Calculated properties

Formula, Case, Theory, Remark, Result
H interstitial near the interface of pseudomorphic Al0.5Ga0.5N with GaN(0001), "2.6 Å into the Al0.5Ga0.5N from interface 2, the N face, (000-1), of GaN against Al0.5Ga0.5N, bonded to 1 Ga + 1 N at charge +1, bonded to 1 Al + 2 Ga at charge -1, Fermi level at the VBM of GaN, against H2 molecules", r²SCAN, one site in one model; not checked against measurements, defect formation energy in charge state +1 0.01 eV; defect formation energy in charge state 0 2.91 eV; defect formation energy in charge state -1 4.18 eV
interstitial H near the interface of SiO2 on Si(001) (model 2), "1.1 Å into the Si from interface 1, bonded to 2 Si at charge +1, bonded to 1 Si at charge -1, Fermi level at the VBM of Si, against H2 molecules", HISS, one site in one model; includes a wider rearrangement of the stack; its depth differs with its charge; not checked against measurements, defect formation energy in charge state -1 1.89 eV
Cl_O in amorphous In-Ga-Zn-O (In:Ga:Zn = 1:1:2), "at an O site originally bonded to Ga at 1.88 Å, Zn at 2.02 Å, Zn at 2.07 Å, Zn at 2.08 Å, Fermi level at the conduction band minimum, against ½Cl2 and ½O2", HSE06, a learned potential made the glass; not checked against measurements; one site in one model; may include the glass's own relaxation, formation energy in charge state +1 1.47 eV
interstitial H in amorphous In-Ta oxide (In:Ta = 5:1), "mean over sites, Fermi level at the conduction band minimum, against ½H2", DD-PBE0, "a learned potential made the glass; not checked against measurements; single trapped electrons weren't searched, and may be lower in hybrids; some of its traps are shallow in r2SCAN, and may ionise in a larger cell", formation energy in charge state -1 0.14 eV
"extra H₂O molecule, whole or dissociated into two OH groups, in amorphous Ga-Zn oxide (Ga:Zn = 5:1)", "at a site beside a void where it rests at charge 0 as a whole molecule, with O bonded to Ga at 2.05 Å, Fermi level at the conduction band minimum, against water vapour", HISS, "a learned potential made the glass; not checked against measurements, and a related check on crystals missed; without dispersion; one site in one model; includes a lasting rearrangement of the glass", formation energy in charge state 0 -0.55 eV
NH2 adsorbed on CH3-precovered Ru(0001) with 6.9 CH3 per nm², 1.02 nm² cell, rev-vdW-DF2, this method missed its lab check on clean surfaces, "E_f (vs. NH3(g), H2(g)) -0.22 eV; adsorption energy difference from the bare surface (positive if weaker) 0.53 eV"
interstitial O in a non-crystalline In-Ga-Zn mixed oxide (In:Ga:Zn = 1:3:6 by moles of metal), "at a site where it rests at charge 0 as a peroxide ion, with O bonded to Zn at 1.92 Å, Zn at 1.95 Å, Zn at 2.24 Å, and O bonded to Zn at 1.98 Å, Zn at 2.10 Å, Fermi level at the conduction band minimum, against ½O2", HISS, "a learned potential made the glass; not checked against measurements, and a related check on crystals missed; one site in one model; includes a lasting rearrangement of the glass", formation energy in charge state -2 -2.54 eV
SiH2Cl adsorbed on the silicon-terminated (112) face of tetragonal MoSi2 already covered with 16.9 fluorine atoms per square nanometer, 1.24 nm² cell, optB88-vdW//rev-vdW-DF2, "the same calculation in rev-vdW-DF2 missed its lab check on clean surfaces; the surface itself rearranges; the layer rearranges into a higher form than its reference, and a lower one may exist; the layer has a lower arrangement that the search missed; may include a further rebuilding of the surface", "ΔEf (vs. SiH4(g), HCl(g), H2(g)) -0.25 eV"
N on O's site in amorphous Ga-Zn oxide (Ga:Zn = 1:1), "mean over sites, Fermi level at the conduction band minimum, against ½N2 and ½O2", HSE06, "a learned potential made the glass; not checked against measurements, and a related check on crystals missed", formation energy in charge state +1 6.21 eV; formation energy in charge state -1 3.38 eV
SiHCl2 adsorbed on the Si-terminated CoSi2(111) surface pre-covered by 5.4 Co nm⁻², 1.12 nm² cell, r²SCAN+rVV10//rev-vdW-DF2, the same calculation in rev-vdW-DF2 missed its lab check on clean surfaces; may include the slab's own magnetism, "ΔEf (vs. HCl(g), SiH4(g), H2(g)) -3.97 eV; adsorption energy difference from the bare surface (positive if weaker) -1.16 eV"
zinc on the aluminum site near the interface of a-Al2O3 on a-InGaZnO4, "0.9 Å into the amorphous Al2O3 from interface 1, at a site bonded to 4 O, Fermi level at the VBM of amorphous InGaZnO4, against hcp Zn and fcc Al", HSE06, one site in one model; a hybrid's energy for a metal is a doubtful reference; not checked against measurements, defect formation energy in charge state -1 6.92 eV
TiCl adsorbed on the Al-terminated Al3Ti(110) surface pre-covered by 10.7 C nm⁻², 1.4 nm² cell, r²SCAN+rVV10//rev-vdW-DF2, the same calculation in rev-vdW-DF2 missed its lab check on clean surfaces; the surface itself rearranges; an adsorbed state may be short-lived; the layer has a lower arrangement that the search missed; may include a further rebuilding of the surface, "E_form (ref. Ti(s), HCl(g), H2(g)) -3.94 eV"
"SiH3SiHSiH3 adsorbate on delta-Ni2Si(100) indexed with b < a < c, Ni termination, precovered with CH2CHCH2 at 2.9 nm⁻²", 1.05 nm² cell, r²SCAN+rVV10//rev-vdW-DF2, "the same calculation in rev-vdW-DF2 missed its lab check on clean surfaces; the layer rearranges into a higher form than its reference, and a lower one may exist; an adsorbate has partly split; an adsorbed state may be short-lived", "E_f (vs. SiH4(g), H2(g)) -2.15 eV"
nitrogen on the oxygen site near the interface of SiO2 on polar-face GaN, "1.2 Å into the amorphous SiO2 from interface 2, the N face, (000-1), of GaN against SiO2, at a site bonded to 2 Si, Fermi level at the VBM of GaN, against N2 molecules and O2 molecules", HISS, one site in one model; includes a wider rearrangement of the stack; not converged with the cell's size; not checked against measurements, defect formation energy in charge state +3 1.11 eV; defect formation energy in charge state +2 0.56 eV; defect formation energy in charge state +1 1.29 eV
O interstitial near the amorphous Al2O3/amorphous InGa3Zn2O8 interface, "5.8 Å into the amorphous InGa3Zn2O8 from interface 1, bonded to 1 O at charge +2, bonded to 1 Ga + 2 In + 1 Zn at charge -2, Fermi level at the VBM of amorphous InGa3Zn2O8, against O2 molecules", HSE06, one site in one model; the defect moves or rebonds away from this site; its depth differs with its charge; not checked against measurements, defect formation energy in charge state -1 3.14 eV; defect formation energy in charge state -2 4.17 eV
CH2OH adsorbed on PF3-precovered Ir(111) with 2.9 PF3 per nm², 1.03 nm² cell, optB88-vdW//rev-vdW-DF2, the same calculation in rev-vdW-DF2 missed its lab check on clean surfaces, "ΔEf (vs. CH4(g), H2O(g), H2(g)) 0.64 eV; adsorption energy difference from the bare surface (positive if weaker) -0.09 eV"
SiH2CH3 adsorbed on Si-terminated tetragonal WSi2(112) precovered with 18.5 W per nm², 1.24 nm² cell, optB88-vdW//rev-vdW-DF2, the same calculation in rev-vdW-DF2 missed its lab check on clean surfaces; an adsorbed state may be short-lived; the layer is metastable, "ΔEf (vs. CH4(g), SiH4(g), H2(g)) -2.62 eV"
"cyclo[CCHCHCHCH]/θ-CuAl2(101), Al/Cu termination", -, r²SCAN+rVV10//rev-vdW-DF2, the same calculation in rev-vdW-DF2 missed its lab check, "E_f (vs. CH4(g), H2(g)) 6.46 eV"
an As vacancy near the interface of Al2O3 on As-terminated GaAs(001), "3.6 Å into the GaAs from interface 1, the upper As-terminated (001) face of GaAs against Al2O3, at a site bonded to 4 Ga, Fermi level at the VBM of GaAs, against grey As", HISS, one site in one model; the defect moves or rebonds away from this site; not converged with the cell's size; not checked against measurements, defect formation energy in charge state -2 5.61 eV; defect formation energy in charge state -3 6.99 eV
interstitial O near the interface of SiO2 on 4H-SiC(11-20), "0.6 Å into the amorphous SiO2 from interface 1, bonded to 2 Si at charge +2, bonded to 2 Si at charge -2, Fermi level at the VBM of 4H-SiC, against O2 molecules", r²SCAN, one site in one model; its rebonding leaves an atom further out short of a bond; its depth differs with its charge; not checked against measurements, defect formation energy in charge state -1 0.55 eV
interstitial O at the interface between SiO2 and Si0.5Ge0.5(001) strained to the Si lattice, "3.7 Å into the amorphous SiO2 from interface 2, bonded to 1 O + 1 Si at charge 0, bonded to 2 Si at charge -2, Fermi level at the VBM of Si0.5Ge0.5, against O2 molecules", HSE06, one site in one model; not converged with the cell's size; its depth differs with its charge; not checked against measurements, defect formation energy in charge state -2 0.71 eV
COOH* on Rh(111) at an EtCp precoverage of 1.9 nm⁻², 1.57 nm² cell, r²SCAN+rVV10//rev-vdW-DF2, the same calculation in rev-vdW-DF2 missed its lab check on clean surfaces; the slab's lower magnetic state isn't used, "ΔEf (vs. H2O(g), CH4(g), H2(g)) 1.17 eV"
interstitial H near the interface of amorphous Al2O3 on ZnO(11-20), "0.8 Å into the ZnO from interface 1, bonded to 1 O at charge +1, bonded to 2 Zn at charge -1, Fermi level at the VBM of ZnO, against H2 molecules", HSE06, one site in one model; not converged with the cell's size; its depth differs with its charge; not checked against measurements, defect formation energy in charge state +1 -2.34 eV
H at an interstitial site near the interface between the MoS2 monolayer and its amorphous Al2O3 overlayer, "2.4 Å into the amorphous Al2O3 from interface 1, bonded to 1 O at charge +1, bonded to 1 H at charge -1, Fermi level at the VBM of monolayer MoS2, against H2 molecules", r²SCAN+rVV10, one site in one model; its depth differs with its charge; not checked against measurements, defect formation energy in charge state +1 -1.76 eV
CH2CH2I adsorbed on F-precovered Mo(110) with 10.7 F atoms per nm², 1.12 nm² cell, rev-vdW-DF2, "this method missed its lab check on clean surfaces; the layer rearranges into a higher form than its reference, and a lower one may exist; an adsorbed state may be short-lived; the layer has a lower arrangement that the search missed", "ΔEf (vs. CH4(g), HI(g), H2(g)) 0.70 eV"
interstitial H near the interfaces of ZrO2 on an interfacial SiO2 layer on Si(001), "0.7 Å into the amorphous SiO2 from interface 2, the first interface of SiO2 with ZrO2, bonded to 1 O at charge +1, bonded to 2 Zr at charge -1, Fermi level at the VBM of Si, against H2 molecules", r²SCAN, one site in one model; not checked against measurements, defect formation energy in charge state +1 0.04 eV
Zr(MeCp)2(CH3) adsorbed on Al-terminated D023-ZrAl3(110), -, rev-vdW-DF2, "this method missed its lab check; some starts fell apart, so it may be short-lived", "E_form (ref. Zr(s), CH4(g), H2(g)) 9.90 eV"
interstitial O near the interface of amorphous HfO2 on amorphous InGa3Zn2O8, "6.3 Å into the amorphous InGa3Zn2O8 from interface 1, bonded to 1 Ga + 1 O at charge +1, bonded to 1 Ga + 1 In + 2 Zn at charge -2, Fermi level at the VBM of amorphous InGa3Zn2O8, against O2 molecules", HISS, one site in one model; includes a wider rearrangement of the stack; the defect moves or rebonds away from this site; not converged with the cell's size; its depth differs with its charge; not checked against measurements, defect formation energy in charge state -1 4.21 eV
"H_i near the SiO2/Al0.25Ga0.75N interface, both polar faces of Al0.25Ga0.75N", "2.6 Å into the Al0.25Ga0.75N from interface 2, the N face, (000-1), of Al0.25Ga0.75N against SiO2, bonded to 1 N at charge +1, bonded to 3 Al at charge -1, Fermi level at the VBM of Al0.25Ga0.75N, against H2 molecules", r²SCAN, one site in one model; not checked against measurements, defect formation energy in charge state +1 -1.04 eV
interstitial Cl in a non-crystalline In-Ga-Zn mixed oxide (In:Ga:Zn = 2:1:2 by moles of metal), "at a site where it rests at charge -1 as a chloride ion, with Cl bonded to Zn at 2.36 Å, In at 2.58 Å, In at 2.83 Å, Fermi level at the conduction band minimum, against ½Cl2", HISS, a learned potential made the glass; not checked against measurements; one site in one model; includes a lasting rearrangement of the glass, formation energy in charge state -1 -2.26 eV
interstitial H near the interface of Hf0.5Zr0.5O2/SiO2 on Si(001), "2.1 Å into the amorphous SiO2 from interface 2, the first interface of SiO2 with Hf0.5Zr0.5O2, bonded to 1 O at charge +1, bonded to 1 Hf at charge -1, Fermi level at the VBM of Si, against H2 molecules", r²SCAN, one site in one model; not converged with the cell's size; not checked against measurements, defect formation energy in charge state +1 0.41 eV
an O vacancy near the interface of GeO2 on Ge(001), "4.1 Å into the amorphous GeO2 from interface 1, at a site bonded to 2 Ge, Fermi level at the VBM of Ge, against O2 molecules", HSE06, one site in one model; not checked against measurements, defect formation energy in charge state 0 3.15 eV